Calculated properties

According to r2SCAN+rVV10, GdLiCs$_2$Br$_6$ in Fm-3m has a density-of-states mass of conduction electrons of 28 m_e, an effective density of states in the conduction band at 300 K of 3.6e+21 cm^-3, an energy separation to the next conduction band of the same spin of 0.05 eV, a ΔE from CBM to opposite-spin CBM of 0.90 eV, a m$_h$ of 1.7 m_e and a hole density-of-states effective mass of 6.1 m_e.